Within DD-PBE0 on HSE06 geometries, Nb on Sn's site next to a vacancy of Sn in rutile SnO2 (P42/mnm) (charge -2, spin 1/2, about C1 symmetry, nucleus: Sn with 6 O at 1.93 to 2.12 Å, 2.1 Å from the atom with the most spin) (remark: the isotropic part lacks core polarization) is found to have an isotropic ¹¹⁹Sn hyperfine coupling a of 152 MHz and an axial ¹¹⁹Sn hyperfine coupling b (A∥ = a + 2b) of 5.98 MHz.